C at the Σ11 (113)[1-10] symmetric tilt grain boundary in fcc Cu (interstitial, 1.18 solute atoms per nm²) was studied in DFT (r2SCAN), where its d$_{min}$(C-Cu) equals 1.98 Å, its q$_{Bader}$(C solute) equals -1.03 e and its expansion normal to the boundary relative to the clean boundary equals 0.05 Å.